Computed values

compound	space group	theory	result
V2CoPd9	P4/mmm, no. 123	DFT (r2SCAN)	V_zz at the V nucleus -1.07 ×10²¹ V/m²; EFG asymmetry parameter η at the V site 0.00; modulus of the vanadium nuclear quadrupole coupling e²Qq/h 1.34 MHz; highest nuclear quadrupole resonance frequency of vanadium 0.288 MHz; V_zz at the Co nucleus -3.27 ×10²¹ V/m²; EFG asymmetry parameter η at the Co site 0.00
C14H11GdN2O11	P-1, no. 2	r²SCAN+rVV10	V_zz at the Gd nucleus 6.60 ×10²¹ V/m²; EFG asymmetry parameter η at the Gd site 0.40; modulus of the gadolinium nuclear quadrupole coupling e²Qq/h 203 MHz; highest nuclear quadrupole resonance frequency of gadolinium 104 MHz